First-principles data

| formula | system | method | remark | adsorbed-product state energy with respect to the isolated reactants [eV] |
|---|---|---|---|---|
| bare Ru(0001) surface | reaction Hf(NMe2)4 → Hf(NMe2)3* + NMe2* (Hf(NMe2)4 = tetrakis(dimethylamido)hafnium) at a full inhibitor layer of 1,2,4-triazole (bound by triazole → C2H3N3*; 3.8 per nm²), surface cell area 1.57 nm² | rev-vdW-DF2//r²SCAN+rVV10 | not checked against measurements; the inhibitors move aside, over an unknown barrier | 0.41 |
| bare Mo(110) surface | reaction GaMe3 → C3H8Ga* + H* (by C-H scission; GaMe3 = trimethylgallium) at a full inhibitor layer of butanethiol (bound by BuSH → C4H9S* + ½ H2; 5.9 per nm²), less one molecule per cell,, surface cell area 1.54 nm² | optB88-vdW//r²SCAN+rVV10 | not checked against measurements; other bonds change too | -0.69 |